amorphous InGaZnO4 (a-InGaZnO4), O atom (bonded to 1 In and 2 Ga; 2.85 Å from the defect) at an O vacancy (charge 0; the missing O was bonded to 1 In, 2 Ga and 1 Zn; nearest metals In at 1.6 Å, Zn at 2.0 Å, Ga at 2.3 Å, Ga at 2.5 Å and Ga at 2.8 Å) by HSE06 on r2SCAN geometries (remark: such values missed their lab check; a learned potential made the glass) => ¹⁷O quadrupole coupling C_Q (eQV_zz/h) 5.88 MHz